First-principles data

[SevenNet-l3i5 (machine-learned potential)] La₂Ag₂O₅ [C2/m], -4.5% biaxial strain in the (100) plane: ΔE vs. the undeformed cell = 37.92 meV/atom, avg. in-plane stress (+ = tension) = -9.171 GPa
[DFT-r2SCAN] β-TaNO [P21/c], +0.8% biaxial strain in the (010) plane: ΔE vs. the undeformed cell = 2.271 meV/atom, avg. in-plane stress (+ = tension) = 4.184 GPa
[Stillinger-Weber (force field)] ordered Hg₀.₇₅Zn₀.₂₅Te [Pm], -3.6% uniaxial strain along [100], other dimensions held: ΔE vs. the undeformed cell = 9.217 meV/atom, uniaxial stress σ (positive in tension) = -2.535 GPa
[DFT (LDA)] CsRbGeCl₄ [I4mm], +2% uniaxial strain along [110], other dimensions held: ΔE vs. the undeformed cell = 1.519 meV/atom, uniaxial stress σ (positive in tension) = 0.779 GPa
[DFT-r2SCAN] MnAl₅ [P6̄2m], +1% biaxial strain in the (0001) plane: ΔE vs. the undeformed cell = 2.583 meV/atom, avg. in-plane stress (+ = tension) = 2.845 GPa
[DFT-PBEsol] ordered Cd₀.₂Zn₀.₈Te [P3m1], +2% biaxial strain in the (0001) plane, other dimensions held: ΔE vs. the undeformed cell = 7.700 meV/atom, avg. in-plane stress (+ = tension) = 2.026 GPa
[DFT-r2SCAN] beta-silicon nitride [P6₃/m], +2% uniaxial strain along [0001], other dimensions held: ΔE vs. the undeformed cell = 7.111 meV/atom, uniaxial stress σ (positive in tension) = 10.77 GPa
[DFT-PBEsol] Cs₂SiS₃ [C2/m], -2.25% uniaxial strain along [010], other dimensions held: ΔE vs. the undeformed cell = 1.982 meV/atom, uniaxial stress σ (positive in tension) = -0.916 GPa
[DFT-r2SCAN] ordered Sc₀.₅In₀.₅N [R3̄m], +0.75% biaxial strain in the (0001) plane: ΔE vs. the undeformed cell = 1.718 meV/atom, avg. in-plane stress (+ = tension) = 3.338 GPa
[DFT-PBEsol] Al2BP3 [I-4m2], +6.75% shear strain between [110] and [001]: ΔE vs. the undeformed cell = 16.78 meV/atom, shearing stress = 4.636 GPa
[MACE-MPA-0 (machine-learned potential)] Ba₂Au₄ZnGaIn₂ [C222], +1% biaxial strain in the (001) plane: ΔE vs. the undeformed cell = 0.833 meV/atom, avg. in-plane stress (+ = tension) = 0.526 GPa
[SevenNet-l3i5 (machine-learned potential)] ordered Sn₀.₅Si₀.₅O₂ [Cmmm], -3% biaxial strain in the (001) plane: ΔE vs. the undeformed cell = 19.20 meV/atom, avg. in-plane stress (+ = tension) = -9.779 GPa
[non-SCC DFTB (tight binding)] coesite (silica) [C2/c], +2.4% biaxial strain in the (100) plane: ΔE vs. the undeformed cell = 8.318 meV/atom, avg. in-plane stress (+ = tension) = 5.409 GPa
[MACE-MPA-0 (machine-learned potential)] wurtzite CdO [P63mc], +2% uniaxial strain along [1-100], other dimensions held: ΔE vs. the undeformed cell = 2.682 meV/atom, uniaxial stress σ (positive in tension) = 2.505 GPa
[r²SCAN+D4] Zn₃Al [C2/m], -2% biaxial strain in the (010) plane (remark: doubtful: the k-mesh, or the interpolation on it, may be too coarse): ΔE vs. the undeformed cell = 4.322 meV/atom, avg. in-plane stress (+ = tension) = -1.776 GPa
[PET-OMat-S (machine-learned potential)] BeTe [F-43m], -1.5% uniaxial strain along [110]: ΔE vs. the undeformed cell = 1.787 meV/atom, uniaxial stress σ (positive in tension) = -1.634 GPa
[SevenNet-l3i5 (machine-learned potential)] B₂NP [R3m], +1.5% biaxial strain in the (0001) plane, other dimensions held: ΔE vs. the undeformed cell = 6.291 meV/atom, avg. in-plane stress (+ = tension) = 7.898 GPa
[SevenNet-l3i5 (machine-learned potential)] La₂InGa₃Al₄ [Amm2], -0.8% uniaxial strain along [001]: ΔE vs. the undeformed cell = 0.229 meV/atom, uniaxial stress σ (positive in tension) = -0.425 GPa
[PET-OMAD-S (machine-learned potential)] Ga₄AsPSb₂ [I4̄], +1.5% uniaxial strain along [100], other dimensions held: ΔE vs. the undeformed cell = 1.553 meV/atom, uniaxial stress σ (positive in tension) = 1.342 GPa
[r²SCAN+D3(BJ)-ATM] bismuthinite (bismuth sulfide), +1.5% biaxial strain in the (100) plane: ΔE vs. the undeformed cell = 2.882 meV/atom, avg. in-plane stress (+ = tension) = 1.216 GPa
[PET-OMAD-S (machine-learned potential)] PdCu₄Sb [F4̄3m], +3.38% shear strain between [001] and [110]: ΔE vs. the undeformed cell = 1.812 meV/atom, shearing stress = 1.293 GPa
[PET-OMAD-S (machine-learned potential)] AlBNP [P3m1], +0.75% biaxial strain in the (0001) plane: ΔE vs. the undeformed cell = 1.574 meV/atom, avg. in-plane stress (+ = tension) = 2.901 GPa
[DFT-r2SCAN] Cs₂TiSe₃ [Cmcm], +2% biaxial strain in the (010) plane: ΔE vs. the undeformed cell = 3.657 meV/atom, avg. in-plane stress (+ = tension) = 0.799 GPa
[DFT (LDA)] Na₂Bi₂O₂SSe [P4mm], -1.5% uniaxial strain along [001]: ΔE vs. the undeformed cell = 0.903 meV/atom, uniaxial stress σ (positive in tension) = -1.022 GPa
[rVV10] gamma-gallium selenide [R3m], +1.5% shear strain between [11-20] and [1-100]: ΔE vs. the undeformed cell = 0.573 meV/atom, shearing stress = 0.478 GPa
[DFT-r2SCAN] Cu2ZnI4 [I-42m], +1% uniaxial strain along [100]: ΔE vs. the undeformed cell = 0.203 meV/atom, uniaxial stress σ (positive in tension) = 0.207 GPa
[N12] Ga₂BN₂P [Imm2], +1% uniaxial strain along [001]: ΔE vs. the undeformed cell = 0.839 meV/atom, uniaxial stress σ (positive in tension) = 2.461 GPa
[MACE-MPA-0 (machine-learned potential)] BaLaAgS3 [Cmcm], +3% uniaxial strain along [001], other dimensions held: ΔE vs. the undeformed cell = 5.191 meV/atom, uniaxial stress σ (positive in tension) = 1.998 GPa
[PET-OMAD-S (machine-learned potential)] Sc₄SiSe₃ [I4/mmm], -1% uniaxial strain along [100]: ΔE vs. the undeformed cell = 1.342 meV/atom, uniaxial stress σ (positive in tension) = -2.221 GPa
[DFT-PBEsol] chalcopyrite zinc tin nitride [I4̄2d], +0.5% biaxial strain in the (001) plane: ΔE vs. the undeformed cell = 0.335 meV/atom, avg. in-plane stress (+ = tension) = 0.796 GPa
[PET-OMat-S (machine-learned potential)] MoPt2 [Immm], +1.6% biaxial strain in the (100) plane: ΔE vs. the undeformed cell = 11.57 meV/atom, avg. in-plane stress (+ = tension) = 7.467 GPa
[SevenNet-l3i5 (machine-learned potential)] AgSnGaF₆ [P3], +3% biaxial strain in the (0001) plane: ΔE vs. the undeformed cell = 6.036 meV/atom, avg. in-plane stress (+ = tension) = 2.025 GPa